Computed values

At the PBEsol level, PbGeCSi [P3m1] shows an E_form of 0.67 eV atom⁻¹.

At the SevenNet-l3i5 (machine-learned potential) level, ScGaO₃ [C2/m] shows an E_form of -2.71 eV atom⁻¹.

At the PET-OMAD-S (machine-learned potential) level, InGa₃NSb₃ [R3m] shows an E_form of 0.03 eV atom⁻¹.

At the SevenNet-0 (machine-learned potential) level, Fe₅Co₂Pd₂Pt [Amm2] shows an E_form of -0.04 eV atom⁻¹.

At the revPBE level, Ca₂ScNbO₆ [I4/m] (remark: doubtful: it includes the strain energy of another functional's geometry) shows an E_form of -2.93 eV atom⁻¹.

According to MACE-MPA-0 (machine-learned potential), SnGe4Pb [P21] has an E_form of 0.10 eV atom⁻¹.

According to PBE+D3(BJ), WMoSe2Te2 [P-6m2] has an E_form of -0.36 eV atom⁻¹.

According to MACE-MPA-0 (machine-learned potential), Fe₃Rh₃AsP₂ [Pm] has an E_form of -0.45 eV atom⁻¹.